| Compound | System | Functional | Mean d_N-Ti to the surface prior to the kick [Å] | q(N) of the kicked atom (Bader partitioning, before recoil) [e] | pre-recoil average Bader net charge of the titanium atoms bonded to it [e] |
|---|---|---|---|---|---|
| TiN(111), with a full layer of O in the places of the next N | recoil ejection of N from the surface, N knocked outward at 0° to the surface normal, starting 2.18 Å below the highest atom, 6 N-Ti bonds to the substrate, 0.93 nm² supercell at 0 K | r2SCAN meta-GGA | 2.13 | -1.75 | 1.89 |